We ran r2SCAN shifted to the HSE06 gap on HoPS (Pnma) and found that its refractive index at long wavelengths is 3.27, its electronic permittivity is 10.7, its refractive index at 589 nm is 3.68, its birefringence at long wavelengths is 0.423, its birefringence at 589 nm is 0.783 and its onset of direct absorption at 1 per μm is 0.81 eV.

When WNb3Ta4 (Pmna) is calculated with r2SCAN meta-GGA, the electrons per atom (filled shells, Ta 5d) is 4.0, the band centre from the Fermi level (filled shells, Ta 5d) is -1.76 eV, the electrons per atom (filled shells, Nb 4d) is 4.3, the band centre from the Fermi level (filled shells, Nb 4d) is -1.76 eV, the electrons per atom (filled shells, W 5d) is 4.9 and the band centre from the Fermi level (filled shells, W 5d) is -1.93 eV.

We ran r2SCAN meta-GGA on RuAgCl6 (R-3) and found that its mean spins with what they induce (Ru) is 3 μB.

When InGaSe3 (P61) is calculated with r2SCAN+rVV10, the electron density of states mass is 0.17 m_e, the effective density of conduction states at 300 K is 1.7e+18 per cm³, the distance to the next conduction band is 0.31 eV, the hole mass is 2.2 m_e, the hole density of states mass is 4.4 m_e and the effective density of valence states at 300 K is 2.3e+20 per cm³.